[MACE-MPA-0 (machine-learned potential)] Cu2CdGeSeS3 in Cm: ΔH_f = -0.40 eV/atom
[LAK] Ba2SrV2O8 in R-3m (remark: doubtful: it includes the strain energy of another functional's geometry): ΔH_f = -3.20 eV/atom
[PET-OMAD-S (machine-learned potential)] Ba4SeSTe2 in Pmm2, #25: ΔH_f = -1.89 eV/atom
[rev-vdW-DF2] HfZrSbAs in P-3m1, #164 (remark: doubtful: it includes the strain energy of another functional's geometry): ΔH_f = -0.90 eV/atom
[LDA] Zn4Cd3InGa4 in I4mm, #107 (remark: doubtful: it includes the strain energy of another functional's geometry): ΔH_f = 0.09 eV/atom
[PBEsol+D3] MgCu2SiSSe3 in Cm, #8 (remark: doubtful: it includes the strain energy of another functional's geometry): ΔH_f = -0.54 eV/atom
[PBEsol] InGa3B4As6Sb2 in P1: ΔH_f = 0.11 eV/atom
[PBEsol] Mg2Cu3Ga in P63/mmc, #194: ΔH_f = -0.24 eV/atom
[r²SCAN] Ta6Mo3W2Co in Immm: ΔH_f = -0.13 eV/atom
[PET-OMat-S (machine-learned potential)] MgAgInS3 in Cm: ΔH_f = -0.76 eV/atom
[PBEsol] Sc4ZnC2Bi in P-6m2, #187: ΔH_f = -0.55 eV/atom
[GAM] Cd5Se4Te in I-4, #82 (remark: doubtful: it includes the strain energy of another functional's geometry): ΔH_f = -0.47 eV/atom
[r²SCAN] Ti2MoAu in P4/mmm, #123: ΔH_f = -0.38 eV/atom
[r²SCAN+D3(BJ)] Pt3NiS8 in R-3m, #166: ΔH_f = -0.46 eV/atom
[PBEsol] InAuAs2 in C2/m, #12: ΔH_f = -0.13 eV/atom
[AM05] Ti6Pt7Al16 in Fm-3m, #225 (remark: doubtful: it includes the strain energy of another functional's geometry): ΔH_f = -0.80 eV/atom